First-principles data

The band of the Si-Cl stretch of Cl bonded to Si (mixed with the motion of the slab's own bonds; one mode per cell) at the reacting site before the step Cl* + H* → HCl(g) (at an adatom and the nearest rest atom (Si-Cl and Ge-H)) on otherwise clean Si(111)-2×2 with adatoms (1.5 nm² cell) was studied in rev-vdW-DF2, where its mean internuclear distance r of the bonds taking part in the stretch equals 2.092 Å.